Simulation summary

At the PBE0-D4//rev-vdW-DF2 level, the sublimation 1/2 Ga2(mmp)2Cl4(s) → GaC5Cl2H11O2(g) (molecular crystal, SG P21/c, 2 f.u./primitive cell) (remark: the same calculation in rev-vdW-DF2 missed its lab check on differences between like compounds) shows a static sublimation energy without vibrational contributions of 152.1 kJ/mol and a molar sublimation enthalpy Δ_subH_m(298 K) of 146.3 kJ/mol. According to r2SCAN-D4//rev-vdW-DF2, the sublimation Al2(OtBu)6(s) → Al2(OtBu)6(g) (molecular crystal, space group P-1, 1 formula unit per primitive cell, hypothetical packing copied from the In analogue, an ordered model of a disordered crystal) (remark: the same calculation in rev-vdW-DF2 missed its lab check on differences between like compounds) has a static sublimation energy without vibrational contributions of 116.2 kJ/mol, a molar sublimation enthalpy Δ_subH_m(298 K) of 113.0 kJ/mol and a change in D4 dispersion energy on sublimation (static, gas minus crystal) of 90.6 kJ/mol. At the r2SCAN-D4//rev-vdW-DF2 level, solid Ag(C10H22O5)(hfac) (C10H22O5 has SMILES COCCOCCOCCOCCOC) (molecular crystal, SG P21/c, 4 f.u./primitive cell) (remark: the same calculation in rev-vdW-DF2 missed its lab check on differences between like compounds) shows a static sublimation energy without vibrational contributions of 148.6 kJ/mol, an enthalpy of sublimation at 298 K, estimated as the static sublimation energy minus 2RT of 143.6 kJ/mol and a change in D4 dispersion energy on sublimation (static, gas minus crystal) of 82.5 kJ/mol. At the PBE0-D4//rev-vdW-DF2 level, solid Zn(C19H27N2)(Me) (C19H27N2 has SMILES c1ccc([N-]C2CCCCC2)c(=NC2CCCCC2)cc1) (molecular crystal, space group P-1, 4 formula units per primitive cell) (remark: the same calculation in rev-vdW-DF2 missed its lab check on differences between like compounds) shows a static sublimation energy without vibrational contributions of 124.0 kJ/mol, an enthalpy of sublimation at 298 K, estimated as the static sublimation energy minus 2RT of 119.0 kJ/mol and a change in D4 dispersion energy on sublimation (static, gas minus crystal) of 145.4 kJ/mol. At the r2SCAN-D4//rev-vdW-DF2 level, the sublimation 1/4 Cu4(hmds)4(s) → CuC6H18NSi2(g) (molecular crystal, SG P2/c, 2 f.u./primitive cell) (remark: the same calculation in rev-vdW-DF2 missed its lab check on differences between like compounds) shows a static sublimation energy without vibrational contributions of 294.8 kJ/mol and an enthalpy of sublimation at 298 K, estimated as the static sublimation energy minus 2RT of 289.9 kJ/mol. At the r2SCAN-D4//rev-vdW-DF2 level, solid C5H10Ge (SMILES C#[C][Ge]([CH3])([CH3])[CH3]) (molecular crystal, space group P21, 6 formula units per primitive cell, hypothetical packing copied from the Si analogue) (remark: the same calculation in rev-vdW-DF2 missed its lab check on differences between like compounds) shows a static sublimation energy without vibrational contributions of 50.9 kJ/mol, an enthalpy of sublimation at 298 K, estimated as the static sublimation energy minus 2RT of 46.0 kJ/mol and a change in D4 dispersion energy on sublimation (static, gas minus crystal) of 30.5 kJ/mol. At the PBE0-D4//rev-vdW-DF2 level, solid Sn(C12H28NP2Te2)2 (C12H28NP2Te2 has SMILES CC(C)P(=[Te])(N=P([Te-])(C(C)C)C(C)C)C(C)C) (molecular crystal, SG C2/c, 4 f.u./primitive cell) (remark: the same calculation in rev-vdW-DF2 missed its lab check on differences between like compounds) shows a static sublimation energy without vibrational contributions of 198.9 kJ/mol, an enthalpy of sublimation at 298 K, estimated as the static sublimation energy minus 2RT of 193.9 kJ/mol and a change in D4 dispersion energy on sublimation (static, gas minus crystal) of 232.4 kJ/mol. At the rev-vdW-DF2 level, solid Ti(C13H21)(Me)3 (C13H21 has SMILES CC(C)(C)c1cc[c-](C(C)(C)C)c1) (molecular solid, space group: P21/c, formula units per primitive cell: 4, packing: hypothetical, from the Hf analog) (remark: this method missed its lab check on differences between like compounds; this functional's sublimation energies depend on the pseudopotentials) shows a static sublimation energy without vibrational contributions of 99.0 kJ/mol, an enthalpy of sublimation at 298 K, estimated as the static sublimation energy minus 2RT of 94.0 kJ/mol, an energy cost of breaking up the lattice into free molecules without geometry relaxation of 102.6 kJ/mol and an energy change upon gas-phase geometry optimization of a molecule extracted from the crystal of -3.6 kJ/mol. At the r2SCAN-D4//rev-vdW-DF2 level, the sublimation Ga2(C4H7O3)2(Me)4(s) → Ga2(C4H7O3)2(Me)4(g) (C4H7O3 has SMILES COC(=O)C(C)[O-]) (molecular crystal, SG P21/c, 2 f.u./primitive cell) (remark: the same calculation in rev-vdW-DF2 missed its lab check on differences between like compounds) shows a static sublimation energy without vibrational contributions of 136.0 kJ/mol, a molar sublimation enthalpy Δ_subH_m(298 K) of 129.3 kJ/mol and a change in D4 dispersion energy on sublimation (static, gas minus crystal) of 77.3 kJ/mol. At the PBE0-D4//rev-vdW-DF2 level, solid Ti(C10H21N3)(C5H5)2 (C10H21N3 has SMILES CC(C)N=C([N-]C(C)C)[N-]C(C)C) (molecular crystal, space group P21/c, 4 formula units per primitive cell) (remark: the same calculation in rev-vdW-DF2 missed its lab check on differences between like compounds; the crystal's bond lengths may be wrong, to judge by measurements) shows a static sublimation energy without vibrational contributions of 105.2 kJ/mol, an enthalpy of sublimation at 298 K, estimated as the static sublimation energy minus 2RT of 100.2 kJ/mol and a change in D4 dispersion energy on sublimation (static, gas minus crystal) of 118.2 kJ/mol. At the r2SCAN-D4//rev-vdW-DF2 level, the conversion 2 ZnCl2 (solid) → Zn2Cl4 (gas) (framework structure, space group P21/c, 12 formula units per primitive cell) (remark: the same calculation in rev-vdW-DF2 missed its lab check on differences between like compounds) shows a static sublimation energy without vibrational contributions of 204.4 kJ/mol and a molar sublimation enthalpy Δ_subH_m(298 K) of 199.5 kJ/mol. At the r2SCAN+rVV10//rev-vdW-DF2 level, crystalline La(C5H5)3 (molecules joined by long bonds, space group P21/c, 8 formula units per primitive cell, hypothetical packing copied from the Ho analogue) (remark: the same calculation in rev-vdW-DF2 missed its lab check on differences between like compounds) shows a static sublimation energy without vibrational contributions of 159.4 kJ/mol and an enthalpy of sublimation at 298 K, estimated as the static sublimation energy minus 2RT of 154.4 kJ/mol.